At the r²SCAN+rVV10//rev-vdW-DF2 level, the reaction Al(CH3)2Cl* → Al(CH3)2* + Cl* on Al/Co-terminated CoAl(110) (remark: the same calculation in rev-vdW-DF2 missed its lab check; it probably has a faster way to split; no saddle was found on the path; the slab's lower magnetic state isn't used) shows an E_max(proposed path) − E(adsorbed reactant) of 0.00 eV and an energy of the highest point on the proposed path relative to the gas-phase reactant of -1.72 eV.
According to ωB97X-D3(BJ), the abstraction reaction WBr₅ + CH₃ → WBr₄ + CH₃Br in the gas phase has a length of the reacting W–Br bond in the first reactant of 2.39 Å, a MBO(W–Br) for the reacting bond in the first reactant of 1.20 and a Hirshfeld partial charge on the W atom of the first reactant of 0.39 e.
At the r²SCAN level, a Zn atom (bonded to 5 O; 2.88 Å from the defect) at an O vacancy holding one H (charge -1; as H on metal; the missing O was bonded to 2 Ga and 1 Zn; nearest metals Ga at 1.3 Å, Ga at 2.0 Å, Zn at 2.1 Å, Ga at 3.1 Å and Ga at 3.3 Å) in amorphous Ga-Zn oxide (Ga:Zn = 2:1) (remark: not checked against measurements; a learned potential made the glass; metals trap two of the electrons, and in HSE06 such forms are almost never as stable as charge +1; without the cell's charged background, about 0.2 eV higher per unit of positive charge; with the core hole its sign may differ) shows an initial-state ΔBE(Zn 1s) vs. the Zn mean in the defect-free film of 0.25 eV and an initial-state Zn 1s core-level shift (CLS) from the same atom's binding energy in the pristine structure of -0.16 eV.
According to RPBE, the (211) twin boundary in θ-CuAl2 (remark: not checked against measurements) has a γGB of 0.264 J/m².